According to PBEsol, Al in place of Mo at the MoSi2(110) (tetragonal) / TaN(0001) (WC-type, Ta-terminated) coincidence interface (one solute atom per 0.71 nm², matched at 4:9 surface cells, rotated by 0.1°, TaN strained by 2.8% and 2.5%) (remark: not checked against measurements; an idealized interface, with no sites tried inside the TaN) has a solute segregation energy to the energetically preferred site from a substitutional site in bulk MoSi2 (negative if bound) of -1.97 eV.

At the r2SCAN level, Ti substituting for Mo at the coincidence interface of tetragonal MoSi2(110) with Ti-terminated TiN(111) (substituting on the most compressed Mo site, one solute atom per 0.71 nm², matched at 4:9 surface cells, rotated by 0.1°, TiN strained by 0.9% and 0.6%) (remark: not checked against measurements; an idealized interface, with no sites tried inside the TiN; may not be fully relaxed) shows a segregation energy from substitutional solution in the MoSi2 bulk (negative when the solute is bound) of -0.08 eV.